Simulation summary

We ran DFT-r2SCAN on Bi at the Sn position in SnAl5CaBa4 (P-6m2) (1 out of 4) and found that its density of states within about 0.4 eV of the Fermi level is 0.290 states/eV per atom.

When neutral interstitial O in InAg2Y5 (I4/mcm) (cell size N_atoms = 32) is calculated with DFT (LDA), the density of states within about 0.4 eV of the Fermi level is 1.197 states/eV per atom.